First-principles data

Formula & System & Method & Remark & Result \\
\hline
amorphous InGaZnO4 & Ga atom (bonded to 4 O; 2.66 Å from the defect) at interstitial H (charge +1; as a hydroxyl; nearest metals In at 2.4 Å, Zn at 2.5 Å, Zn at 2.6 Å, In at 2.6 Å and Ga at 2.7 Å) & r2SCAN & not checked against measurements; a learned potential made the glass; without the cell's charged background, about 0.2 eV higher per unit of positive charge; with the core hole its sign may differ & initial-state Ga 1s core-level binding energy shift relative to the Ga average in the defect-free film 0.26 eV; initial-state Ga 1s core-level binding energy shift relative to the same atom in the defect-free structure 0.18 eV \\
amorphous oxide of In and Ga in the atomic ratio 3:1 & Ga atom (bonded to 4 O; 2.75 Å from the defect) at an O vacancy holding one H (charge -1; as H on metal; the missing O was bonded to 1 In and 2 Ga; nearest metals Ga at 1.7 Å, Ga at 1.9 Å, In at 2.0 Å, In at 3.2 Å and Ga at 3.2 Å) & r2SCAN & not checked against measurements; a learned potential made the glass; it may ionize in a larger cell; metals trap two of the electrons, and in HSE06 such forms are almost never as stable as charge +1; without the cell's charged background, about 0.2 eV higher per unit of positive charge; with the core hole its sign may differ & initial-state Ga 1s core-level binding energy shift relative to the Ga average in the defect-free film -0.27 eV; initial-state Ga 1s core-level binding energy shift relative to the same atom in the defect-free structure -0.06 eV \\
amorphous In-Ga-Zn-O (In:Ga:Zn = 1:2:1) & Ga atom (with a share of the trapped electrons; neighbours O at 1.85, 1.87 and 1.95 Å; nearest metal In at 2.56 Å; 1.63 Å from the defect) at an O vacancy (charge 0; the missing O was bonded to 1 In, 2 Ga and 1 Zn; nearest metals Ga at 1.6 Å, In at 1.7 Å, Ga at 2.1 Å, Zn at 2.5 Å and Zn at 3.6 Å) & r2SCAN & not checked against measurements; a learned potential made the glass; with the core hole its sign may differ & initial-state Ga 1s core-level binding energy shift relative to the Ga average in the defect-free film -0.15 eV; initial-state Ga 1s core-level binding energy shift relative to the same atom in the defect-free structure -0.08 eV \\
amorphous oxide of Ga and Zn in the atomic ratio 2:1 & Ga atom (with a share of the trapped electrons; neighbours O at 1.88, 1.89 and 1.92 Å; nearest metal Ga at 2.41 Å; 4.38 Å from the defect) at interstitial H (charge -1; as a hydroxyl; nearest metals Ga at 2.5 Å, Ga at 2.5 Å, Zn at 2.9 Å, Ga at 3.0 Å and Ga at 3.2 Å) & r2SCAN & not checked against measurements; a learned potential made the glass; metals trap two of the electrons, and in HSE06 such forms are almost never as stable as charge +1; includes a lasting rearrangement of the glass; without the cell's charged background, about 0.2 eV higher per unit of positive charge; with the core hole its sign may differ & initial-state Ga 1s core-level binding energy shift relative to the Ga average in the defect-free film -0.30 eV; initial-state Ga 1s core-level binding energy shift relative to the same atom in the defect-free structure -0.60 eV \\
amorphous oxide of Ga and Zn in the atomic ratio 5:1 & Ga atom (bonded to 4 O; 3.67 Å from the defect) at an O vacancy (charge 0; the missing O was bonded to 3 Ga; nearest metals Ga at 1.5 Å, Ga at 1.6 Å, Ga at 2.2 Å, Ga at 3.4 Å and Ga at 3.7 Å) & r2SCAN & not checked against measurements; a learned potential made the glass; with the core hole its sign may differ & initial-state Ga 1s core-level binding energy shift relative to the Ga average in the defect-free film 0.34 eV; initial-state Ga 1s core-level binding energy shift relative to the same atom in the defect-free structure -0.01 eV \\
amorphous In-Ga-Zn-O (In:Ga:Zn = 1:3:2) & Ga atom (bonded to 4 O; 2.47 Å from the defect) at an O vacancy holding one H (charge -1; as H on metal; the missing O was bonded to 1 In, 1 Ga and 1 Zn; nearest metals Zn at 1.8 Å, In at 2.3 Å, Ga at 2.8 Å, Zn at 3.2 Å and Ga at 3.5 Å) & r2SCAN & not checked against measurements; a learned potential made the glass; metals trap two of the electrons, and in HSE06 such forms are almost never as stable as charge +1; includes a lasting rearrangement of the glass; without the cell's charged background, about 0.2 eV higher per unit of positive charge; with the core hole its sign may differ & initial-state Ga 1s core-level binding energy shift relative to the Ga average in the defect-free film 0.69 eV; initial-state Ga 1s core-level binding energy shift relative to the same atom in the defect-free structure 0.29 eV \\
amorphous oxide of Ga and Zn in the atomic ratio 1:2 & Ga atom (bonded to 5 O; 3.94 Å from the defect) at an O vacancy (charge +2; the missing O was bonded to 4 Zn; nearest metals Zn at 2.2 Å, Zn at 2.6 Å, Zn at 3.0 Å, Ga at 3.1 Å and Zn at 3.2 Å) & r2SCAN & not checked against measurements; a learned potential made the glass; without the cell's charged background, about 0.2 eV higher per unit of positive charge; with the core hole its sign may differ & initial-state Ga 1s core-level binding energy shift relative to the Ga average in the defect-free film 0.12 eV; initial-state Ga 1s core-level binding energy shift relative to the same atom in the defect-free structure 0.35 eV \\
amorphous In-Ga-Zn-O (In:Ga:Zn = 4:2:3) & Ga atom (bonded to 4 O; 3.83 Å from the defect) at interstitial H (charge +1; as a hydroxyl; nearest metals Zn at 2.5 Å, Zn at 2.5 Å, In at 2.5 Å, Ga at 2.8 Å and Ga at 2.8 Å) & r2SCAN & not checked against measurements; a learned potential made the glass; without the cell's charged background, about 0.2 eV higher per unit of positive charge; with the core hole its sign may differ & initial-state Ga 1s core-level binding energy shift relative to the Ga average in the defect-free film 0.08 eV; initial-state Ga 1s core-level binding energy shift relative to the same atom in the defect-free structure 0.02 eV \\
amorphous Ga-Zn oxide (Ga:Zn = 1:1) & Ga atom (bonded to 4 O; 3.09 Å from the defect) at an O vacancy holding two H (charge +2; as one H on metal and a hydroxyl; the missing O was bonded to 2 Ga and 2 Zn; nearest metals Ga at 1.8 Å, Zn at 2.6 Å, Zn at 2.9 Å, Ga at 3.0 Å and Zn at 3.1 Å) & r2SCAN & not checked against measurements; a learned potential made the glass; without the cell's charged background, about 0.2 eV higher per unit of positive charge; with the core hole its sign may differ & initial-state Ga 1s core-level binding energy shift relative to the Ga average in the defect-free film 0.23 eV; initial-state Ga 1s core-level binding energy shift relative to the same atom in the defect-free structure -0.08 eV \\
amorphous In-Ga-Zn oxide (In:Ga:Zn = 2:1:1) & Ga atom (bonded to 4 O; 3.01 Å from the defect) at an O vacancy holding two H (charge +2; as one H on metal and a hydroxyl; the missing O was bonded to 1 In, 1 Ga and 2 Zn; nearest metals In at 1.8 Å, Zn at 2.0 Å, Zn at 2.2 Å, Ga at 2.4 Å and Zn at 3.6 Å) & r2SCAN & not checked against measurements; a learned potential made the glass; without the cell's charged background, about 0.2 eV higher per unit of positive charge; with the core hole its sign may differ & initial-state Ga 1s core-level binding energy shift relative to the Ga average in the defect-free film -0.14 eV; initial-state Ga 1s core-level binding energy shift relative to the same atom in the defect-free structure -0.01 eV \\
amorphous In-Ga-Zn-O (In:Ga:Zn = 2:2:1) & Ga atom (bonded to 4 O; 3.90 Å from the defect) at interstitial H (charge -1; as H on metal; nearest metals Ga at 1.7 Å, Zn at 1.8 Å, Zn at 2.7 Å, Ga at 3.0 Å and Ga at 3.1 Å) & r2SCAN & not checked against measurements; a learned potential made the glass; usually not the lowest form at this charge; without the cell's charged background, about 0.2 eV higher per unit of positive charge; with the core hole its sign may differ & initial-state Ga 1s core-level binding energy shift relative to the Ga average in the defect-free film 0.30 eV; initial-state Ga 1s core-level binding energy shift relative to the same atom in the defect-free structure 0.07 eV \\
amorphous oxide of In and Ga in the atomic ratio 2:1 & Ga atom (bonded to 4 O; 3.33 Å from the defect) at interstitial H (charge +1; as a hydroxyl; nearest metals Ga at 2.3 Å, Ga at 2.5 Å, In at 2.7 Å, In at 3.1 Å and In at 3.3 Å) & r2SCAN & not checked against measurements; a learned potential made the glass; includes a lasting rearrangement of the glass; without the cell's charged background, about 0.2 eV higher per unit of positive charge; with the core hole its sign may differ & initial-state Ga 1s core-level binding energy shift relative to the Ga average in the defect-free film -0.44 eV; initial-state Ga 1s core-level binding energy shift relative to the same atom in the defect-free structure -0.16 eV \\
amorphous In-Ga-Zn-O (In:Ga:Zn = 1:1:2) & Ga atom (bonded to 4 O; 3.16 Å from the defect) at an O vacancy (charge +2; the missing O was bonded to 2 Ga and 1 Zn; nearest metals Ga at 2.1 Å, Zn at 2.4 Å, Zn at 3.1 Å, Ga at 3.2 Å and Zn at 3.5 Å) & r2SCAN & not checked against measurements; a learned potential made the glass; without the cell's charged background, about 0.2 eV higher per unit of positive charge; with the core hole its sign may differ & initial-state Ga 1s core-level binding energy shift relative to the Ga average in the defect-free film -0.24 eV; initial-state Ga 1s core-level binding energy shift relative to the same atom in the defect-free structure 0.02 eV \\
amorphous In-Ga-Zn oxide (In:Ga:Zn = 2:3:1) & Ga atom (neighbours O at 1.84, 1.86, 1.87, 1.88 and 2.14 Å; nearest metal Zn at 3.05 Å; 2.36 Å from the defect) at interstitial H (charge +1; as a hydroxyl; nearest metals Ga at 2.4 Å, In at 2.4 Å, Zn at 2.5 Å, Ga at 2.6 Å and Ga at 2.9 Å) & r2SCAN & not checked against measurements; a learned potential made the glass; without the cell's charged background, about 0.2 eV higher per unit of positive charge; with the core hole its sign may differ & initial-state Ga 1s core-level binding energy shift relative to the Ga average in the defect-free film 0.08 eV; initial-state Ga 1s core-level binding energy shift relative to the same atom in the defect-free structure 0.61 eV \\
amorphous In-Ga-Zn-O (In:Ga:Zn = 3:1:2) & Ga atom (with a share of the trapped electrons; neighbours O at 1.85, 1.88 and 1.90 Å; nearest metal In at 2.55 Å; 1.7 Å from the defect) at an O vacancy (charge 0; the missing O was bonded to 1 In, 1 Ga and 2 Zn; nearest metals Ga at 1.7 Å, In at 1.9 Å, Zn at 2.4 Å, Zn at 2.9 Å and Zn at 2.9 Å) & r2SCAN & not checked against measurements; a learned potential made the glass; includes a lasting rearrangement of the glass; with the core hole its sign may differ & initial-state Ga 1s core-level binding energy shift relative to the Ga average in the defect-free film 0.31 eV; initial-state Ga 1s core-level binding energy shift relative to the same atom in the defect-free structure 0.26 eV \\
amorphous Ga2O3 & Ga atom (bonded to 5 O; 3.30 Å from the defect) at interstitial H (charge -1; as a hydroxyl; nearest metals Ga at 2.5 Å, Ga at 2.5 Å, Ga at 2.8 Å, Ga at 3.0 Å and Ga at 3.0 Å) & r2SCAN & not checked against measurements; a learned potential made the glass; metals trap two of the electrons, and in HSE06 such forms are almost never as stable as charge +1; includes a lasting rearrangement of the glass; without the cell's charged background, about 0.2 eV higher per unit of positive charge; with the core hole its sign may differ & initial-state Ga 1s core-level binding energy shift relative to the Ga average in the defect-free film -0.17 eV; initial-state Ga 1s core-level binding energy shift relative to the same atom in the defect-free structure 0.03 eV \\
amorphous In-Ga-Zn-O (In:Ga:Zn = 10:1:1) & Ga atom (neighbours O at 1.85, 1.87, 1.88, 2.01 and 2.09 Å; nearest metal In at 3.21 Å), pristine structure from quench run 4 & r2SCAN & not checked against measurements; a learned potential made the glass & initial-state Ga 1s core-level binding energy shift relative to the Ga average in the defect-free film 0.05 eV \\
amorphous In-Ga-Zn-O (In:Ga:Zn = 2:1:3) & Ga atom (bonded to 5 O; to 4 O without the defect; 3.98 Å from the defect) at an O vacancy (charge +2; the missing O was bonded to 1 In and 2 Zn; nearest metals Zn at 2.2 Å, Zn at 2.3 Å, In at 2.4 Å, Zn at 3.1 Å and In at 3.1 Å) & r2SCAN & not checked against measurements; a learned potential made the glass; without the cell's charged background, about 0.2 eV higher per unit of positive charge; with the core hole its sign may differ & initial-state Ga 1s core-level binding energy shift relative to the Ga average in the defect-free film -0.34 eV; initial-state Ga 1s core-level binding energy shift relative to the same atom in the defect-free structure -0.15 eV \\
amorphous In-Ga-Zn-O (In:Ga:Zn = 3:1:1) & Ga atom (neighbours O at 1.82, 1.84 and 1.94 Å; H at 1.56 Å; nearest metal In at 3.05 Å; 1.56 Å from the defect) at interstitial H (charge -1; as H on metal; nearest metals Ga at 1.6 Å, Ga at 2.1 Å, Ga at 3.1 Å, In at 3.2 Å and In at 3.2 Å) & r2SCAN & not checked against measurements; a learned potential made the glass; usually not the lowest form at this charge; without the cell's charged background, about 0.2 eV higher per unit of positive charge; with the core hole its sign may differ & initial-state Ga 1s core-level binding energy shift relative to the Ga average in the defect-free film -0.51 eV; initial-state Ga 1s core-level binding energy shift relative to the same atom in the defect-free structure -0.76 eV \\
amorphous oxide of In and Ga in the atomic ratio 1:5 & Ga atom (bonded to 4 O; to 5 O without the defect; 2.53 Å from the defect) at an O vacancy (charge 0; the missing O was bonded to 2 In and 2 Ga; nearest metals In at 2.0 Å, In at 2.0 Å, Ga at 2.1 Å, Ga at 2.5 Å and Ga at 3.1 Å) & r2SCAN & not checked against measurements; a learned potential made the glass; with the core hole its sign may differ & initial-state Ga 1s core-level binding energy shift relative to the Ga average in the defect-free film 0.17 eV; initial-state Ga 1s core-level binding energy shift relative to the same atom in the defect-free structure 0.20 eV \\
amorphous In-Ga oxide (In:Ga = 1:2) & Ga atom (bonded to 5 O; 3.70 Å from the defect) at an O vacancy holding one H (charge +1; as H on metal; the missing O was bonded to 2 In and 1 Ga; nearest metals Ga at 1.9 Å, In at 2.2 Å, In at 2.4 Å, Ga at 3.0 Å and Ga at 3.4 Å) & r2SCAN & not checked against measurements; a learned potential made the glass; without the cell's charged background, about 0.2 eV higher per unit of positive charge; with the core hole its sign may differ & initial-state Ga 1s core-level binding energy shift relative to the Ga average in the defect-free film 0.04 eV; initial-state Ga 1s core-level binding energy shift relative to the same atom in the defect-free structure 0.02 eV \\
amorphous oxide of In and Ga in the atomic ratio 1:1 & Ga atom (bonded to 4 O; 3.72 Å from the defect) at an O vacancy (charge 0; the missing O was bonded to 1 In and 2 Ga; nearest metals Ga at 1.6 Å, In at 2.2 Å, Ga at 3.1 Å, Ga at 3.7 Å and In at 3.8 Å) & r2SCAN & not checked against measurements; a learned potential made the glass; with the core hole its sign may differ & initial-state Ga 1s core-level binding energy shift relative to the Ga average in the defect-free film -0.04 eV; initial-state Ga 1s core-level binding energy shift relative to the same atom in the defect-free structure 0.11 eV \\
amorphous In-Ga-Zn-O (In:Ga:Zn = 1:1:4) & Ga atom (bonded to 5 O; 3.39 Å from the defect) at an O vacancy (charge 0; the missing O was bonded to 1 Ga and 3 Zn; nearest metals Zn at 1.5 Å, Ga at 1.6 Å, Zn at 2.2 Å, Zn at 2.6 Å and Zn at 2.8 Å) & r2SCAN & not checked against measurements; a learned potential made the glass; includes a lasting rearrangement of the glass; with the core hole its sign may differ & initial-state Ga 1s core-level binding energy shift relative to the Ga average in the defect-free film 0.05 eV; initial-state Ga 1s core-level binding energy shift relative to the same atom in the defect-free structure 0.15 eV \\